Calculated properties

1. CsCo2Se2 [I4/mmm]: PBEsol+DMFT largest lasting moment of a d shell in the paramagnet 0.636 μB, largest instantaneous moment of a d shell 1.581 μB, mass enhancement of the quasiparticles 1.868
2. BaRhCoSn2 [P4/nmm], on the lattice of BaRhIrSn2: PBEsol+DMFT largest lasting moment of a d shell in the paramagnet 0.591 μB, largest instantaneous moment of a d shell 1.493 μB, mass enhancement of the quasiparticles 1.503
3. PdNi2In [P4/mmm], +2% biaxial strain in the (001) plane, other dimensions held: PBEsol+DMFT largest lasting moment of a d shell in the paramagnet 0.352 μB, largest instantaneous moment of a d shell 1.014 μB, mass enhancement of the quasiparticles 2.381
4. ordered CoCu$_{2}$Al$_{2.5}$In$_{1.5}$ [C2]: PBEsol+DMFT largest lasting moment of a d shell in the paramagnet 0.102 μB, largest instantaneous moment of a d shell 1.310 μB, mass enhancement of the quasiparticles 1.155
5. beta-CoGa: PBEsol+DMFT largest lasting moment of a d shell in the paramagnet 0.204 μB, largest instantaneous moment of a d shell 1.371 μB, mass enhancement of the quasiparticles 1.484
6. Mo$_{3}$VS$_{8}$ [P-6m2], (0001) in-plane biaxial strain of +1.5%, no out-of-plane cell relaxation: PBEsol+DMFT largest lasting moment of a d shell in the paramagnet 0.516 μB, largest instantaneous moment of a d shell 1.823 μB, mass enhancement of the quasiparticles 1.507
7. Li$_{2}$MgNi$_{3}$H$_{9}$ [P-3m1], +3% (0001) biaxial strain: PBEsol+DMFT largest lasting moment of a d shell in the paramagnet 0.045 μB, largest instantaneous moment of a d shell 0.940 μB, mass enhancement of the quasiparticles 1.177
8. Fe$_{2}$MoTe$_{6}$ [C2/m]: PBEsol+DMFT (remark: doubtful: the cells may differ in a second way, such as a distortion that only some of them made, so their differences needn't come from the stated change) largest lasting moment of a d shell in the paramagnet 0.345 μB
9. Fe$_{2}$ZnSi [P4/mmm], +3% strain applied along the [001] axis: PBEsol+DMFT largest lasting moment of a d shell in the paramagnet 0.556 μB, largest instantaneous moment of a d shell 1.718 μB, mass enhancement of the quasiparticles 1.696
10. NbCoSe$_{2}$ [P-4m2], +2.4% (001) biaxial strain: PBEsol+DMFT largest lasting moment of a d shell in the paramagnet 0.526 μB, largest instantaneous moment of a d shell 1.718 μB, mass enhancement of the quasiparticles 1.655
11. HfNbGaC [Pm]: PBEsol+DMFT largest lasting moment of a d shell in the paramagnet 0.071 μB, largest instantaneous moment of a d shell 1.690 μB, mass enhancement of the quasiparticles 1.043
12. Fe$_{5}$Co$_{2}$Ni [I4/mmm]: PBEsol+DMFT largest lasting moment of a d shell in the paramagnet 2.221 μB, largest instantaneous moment of a d shell 2.565 μB
13. BaCoGa6 [P4/mmm], at 15 GPa: PBEsol+DMFT largest lasting moment of a d shell in the paramagnet 0.180 μB, largest instantaneous moment of a d shell 1.316 μB, mass enhancement of the quasiparticles 1.178
14. TaCo$_{6}$Ti$_{5}$ [Cmmm], P = 5 GPa: PBEsol+DMFT largest lasting moment of a d shell in the paramagnet 0.432 μB, largest instantaneous moment of a d shell 1.622 μB, mass enhancement of the quasiparticles 1.576
15. As2BaMnO2SrZn2 [#107], +1% equibiaxial strain in (001): PBEsol+DMFT largest lasting moment of a d shell in the paramagnet 4.670 μB, largest instantaneous moment of a d shell 4.702 μB
16. MnPt$_{6}$In [P4/mmm]: PBEsol+DMFT largest lasting moment of a d shell in the paramagnet 3.942 μB, largest instantaneous moment of a d shell 4.047 μB